First-principles data

| crystal | symmetry | case | theory | result |
|---|---|---|---|---|
| Cu2GaO2(BO3) | P21/c | - | r2SCAN meta-GGA | net magnetic moment 0.00 μB per atom |
| orthorhombic Fe14MnGe | #65 | - | r2SCAN meta-GGA | formation energy 0.00 eV per atom |
| Ta4Nb8O28BrF3 | Cmmm | - | HSE06 hybrid DFT | net magnetic moment 0.00 μB per atom |
| ZnMn2Te4 | Fd-3m | - | r2SCAN meta-GGA | formation energy -0.47 eV per atom |
| rhombohedral TaCaN2 | #166 | - | r2SCAN meta-GGA | volume 12.0 Å³ per atom |
| orthorhombic calcium bismuth tantalate (CaBi2Ta2O9) | #36 | - | DD-r2SCANH with spin-orbit coupling | calculated band gap 4.66 eV |
| Cu6Au | R-3m | (10-17) surface | the study of adsorption in HSE06 (starting from r2SCAN's structures) | adsorption energy of H by HSE06 -0.25 eV; adsorption energy of S by HSE06 -1.36 eV; adsorption energy of H less that of S by HSE06 1.11 eV |
| monoclinic uranyl divanadate (U2V2O11) | #14 | - | r2SCAN meta-GGA | net magnetic moment 0.00 μB per atom |